DFT results

r2SCAN meta-GGA gives Sr2PdSn6 intermetallic (space group P-3m1, #164) a formation energy of -0.48 eV/atom.

band alignment in G0W0 (on r2SCAN's bands) predicts that the (100) face of LiSbF6 (space group Fm-3m, #225) has an ionisation energy by G0W0 of 13.95 eV and an electron affinity by G0W0 at the most stable face of 3.23 eV.

HSE06+D3 gives NaBiGeTe3 (space group P3m1) a theoretical least direct gap of 1.47 eV, a theoretical band gap with spin-orbit coupling of 0.29 eV, a density of 6.64 g/cm³ and an energy above competing phases of 19 meV/atom.

r2SCAN meta-GGA predicts that the (123) face of Ca3Ag3In8 intermetallic (space group Immm, #71) has a work function of 3.93 eV.

r2SCAN meta-GGA gives half-Heusler SnNiTh a density of 9.63 g/cm³, an energy above competing phases of -107 meV/atom and a cohesive energy of 5.35 eV/atom.

r2SCAN meta-GGA predicts that the (211) surface of TaW3 (space group Fm-3m) has a work function of 4.18 eV.

r2SCAN meta-GGA predicts that Zn2OTe (space group I-42d, #122) has a shear modulus of 31 GPa and a Young's modulus of 84 GPa.

r2SCAN meta-GGA gives the (21-31) face of strontium copper silicide SrCu3Si2 (space group P6/mmm, #191) a work function of 3.36 eV.

HSE06 hybrid DFT gives Si2ON2 (space group Cmc21) a theoretical least direct gap of 6.63 eV.

r2SCAN meta-GGA gives the (101) face of titanium niobium carbide Ti3Nb2C4 (space group C2/m, #12) a work function of 4.19 eV.

r2SCAN meta-GGA predicts that Gd4O4Se3 (space group Amm2, #38) has a bulk modulus of 92 GPa.

r2SCAN meta-GGA gives the C interstitial in rhodium arsenide Rh2As (space group Pnma, #62) a binding energy of one added C atom of -2.06 eV, a volume that one added C atom takes up of 16.9 Å³ and a change of the cell's net moment with one C atom added of 0.00 μB.